{"formula": "AuIrS2", "sg": "P63/mmc", "xc": "r2SCAN", "frequency ω of the strongest infrared-active mode [cm-1]": 409, "integrated molar absorption coefficient of the strongest IR band [km/mol]": 10.8, "total infrared intensity [km/mol]": 24.7, "max. polar LO freq. [cm-1]": 410}